Calculated properties

When triclinic N$_2$H$_8$S$_2$O$_5$ (P1) (no spin) is calculated with r²SCAN+D4, the calculated energy gap is 4.40 eV.
When monoclinic Co$_2$O$_2$(SO$_4$)·3H$_2$O (Cc) is calculated with HSE06 hybrid DFT, the calculated energy gap is 3.99 eV.
We ran r²SCAN+rVV10 on monoclinic Cr$_2$BrCl$_3$ (Pm) and found that its calculated energy gap is 1.31 eV.
We ran r²SCAN+U on tetragonal VWO$_4$ (I4$_1$md) and found that its calculated energy gap is 0.00 eV.
When cubic CsYbCl$_3$ (Pm$\bar{3}$m) is calculated with HSE06 hybrid DFT, the calculated energy gap is 3.10 eV.
We ran HSE06 hybrid DFT on monoclinic Sr$_2$As$_2$O$_3$Se$_2$ (C2/c) and found that its calculated energy gap is 3.10 eV.
When rhombohedral YBiTeI (R$\bar{3}$m) is calculated with HSE06 hybrid DFT, the calculated energy gap is 0.28 eV.
We ran r2SCAN meta-GGA on hexagonal Re$_4$Rh$_3$Ge (P$\bar{6}$m2) and found that its calculated energy gap is 0.00 eV.
When orthorhombic Cs$_2$Rb$_7$Br$_9$ (Amm2) is calculated with r2SCAN meta-GGA, the calculated energy gap is 4.28 eV.
When RbBaGdH6 (P-6) is calculated with r2SCAN meta-GGA, the calculated energy gap is 3.50 eV.
We ran r2SCAN meta-GGA on CsKLaTaO5 (P4/nmm) and found that its calculated energy gap is 4.44 eV.
When tetragonal NaAg$_2$PS$_4$ (I$\bar{4}$2m) is calculated with r²SCAN+rVV10, the calculated energy gap is 0.94 eV.
When rhombohedral Ni$_2$O$_3$ (nickel sesquioxide) (R$\bar{3}$) is calculated with r²SCANh, the calculated energy gap is 1.85 eV.
When rhombohedral Al$_2$PbAs$_2$S (R3m) is calculated with HSE06 hybrid DFT, the calculated energy gap is 1.33 eV.
When monoclinic NaNd$_2$RuO$_6$ (P2$_1$/c) is calculated with r2SCAN meta-GGA (remark: 4f levels left out), the calculated energy gap is 1.48 eV.
When tetragonal K$_3$Mg$_2$F$_7$ (I4/mmm) is calculated with r²SCAN0, the calculated energy gap is 10.37 eV.